Calculated properties

formula, system, functional, remark, segregation energy relative to the most stable bulk Cu site (negative = bound) [eV]
"asymmetric CSL boundary of fcc Cu with an H interstitial, Σ75, 52.2°, (3 -4 0)/(2 -11 10)", "151 sites prescreened with a machine-learned potential, this one at rank 78 from the most stable, 1.04 solute atoms per square nanometre", PBEsol, not checked against measurements, 0.05